Computed values

Q: What does harmonic transition-state theory on optB88-vdW//rev-vdW-DF2 give for the decomposition of surface-bound NHNH to 2 surface-bound NH fragments on the Ru(10-11) facet (remark: the same calculation in rev-vdW-DF2 missed its lab check on barriers)?
A: The log10 of the forward rate constant in s⁻¹ (200 °C) is 8.1, the log10 of the forward rate constant in s⁻¹ (300 °C) is 9.0, the log10 of the forward rate constant in s⁻¹ (400 °C) is 9.7, the log10 of the backward rate constant in s⁻¹ (300 °C, per site at unit coverages) is -7.2 and the log10 of the reaction probability per collision from the gas (300 °C) is 0.0.

Task: estimate the harmonic transition-state theory on optB88-vdW//rev-vdW-DF2 result for the elementary step CH3OH* + F* ⟶ CH3O* + HF* on F-precovered Mo(110) at 10.7 F per nm² (lateral cell area: 1.12 nm²) (remark: the same calculation in rev-vdW-DF2 missed its lab check on clean surfaces' barriers; the layer rearranges into a lower form than its reference; the layer rearranges into a higher form than its reference, and a lower one may exist; the layer has a lower arrangement that the search missed).
Answer: log10 of the forward rate constant in s⁻¹ (200 °C, per site at unit coverages) 10.4, log10 of the forward rate constant in s⁻¹ (300 °C, per site at unit coverages) 10.9 and log10 of the forward rate constant in s⁻¹ (400 °C, per site at unit coverages) 11.3